With RPBE//rev-vdW-DF2, we obtain for Hf(CH3)2(NH3)Cp2 adsorbed on Hf/N-terminated HfN(100) (remark: the same calculation in rev-vdW-DF2 missed its lab check; an adsorbate's ring lies on the surface, and has nearly left its metal) a reaction energy to form it from solid hafnium and gaseous CH$_{4}$, NH$_{3}$ and H$_{2}$ of 13.19 eV.
Calculations on cyclo[CCCH2CHCCHCHCH] adsorbed on Rh(100) with rev-vdW-DF2 (remark: this method missed its lab check) yield a formation energy with CH$_{4}$(g) and H$_{2}$(g) as reference states of 7.44 eV.